Calculated properties

Task: estimate the r²SCAN, harmonic result for Cu$_8$Si [No. 139].
Answer: lowest optical phonon at Γ (negative if imaginary) by r2SCAN 132 cm⁻¹, highest phonon at Γ without the LO shift by r2SCAN 278 cm⁻¹, lowest phonon among the waves that double the cell (negative if imaginary) by r2SCAN 64 cm⁻¹, most imaginary phonon (negative, or 0 if there is none) by r2SCAN 0 cm⁻¹, top of the phonon spectrum by r2SCAN 296 cm⁻¹ and mean phonon frequency by r2SCAN 176 cm⁻¹

Task: estimate the revTPSS result for CaNiGe [P21/c].
Answer: density 5.04 g/cm³ and states at Fermi level 0.32 per eV per atom

Task: estimate the r²SCAN+rVV10 result for Ag2InGaSe4 [I-4].
Answer: shear modulus 13 GPa and Young's modulus 37 GPa

Q: What does RPBE give for orthorhombic SiSr$_2$(0 0 1)?
A: The adsorption energy of C by RPBE is 2.72 eV.

Q: What does r²SCAN give for the (100) surface of CaMg8Pd4 [I4/mmm] (remark: on the Mg side of (100), next to Pd)?
A: The barrier to splitting gaseous H2 in r2SCAN is 0.186 eV, the energy of H2's fragments side by side in r2SCAN is -0.62 eV and the transition-state energy for splitting H2 in r2SCAN is 0.19 eV.

Q: What does r²SCAN give for C$_2$Nb$_2$Zr [No. 166]?
A: The calculated band gap is 0.00 eV.

Q: What does r²SCAN give for N$_{32}$NbSr$_{32}$V$_7$ [No. 1]?
A: The density is 4.55 g/cm³, the energy above competing phases is 25 meV/atom and the cohesive energy is 4.57 eV/atom.

Task: estimate the r²SCANh result for O$_{24}$Pb$_7$RaTi$_4$Zr$_4$ [No. 42].
Answer: calculated band gap with spin-orbit coupling 3.28 eV, density 8.00 g/cm³ and energy above competing phases 36 meV/atom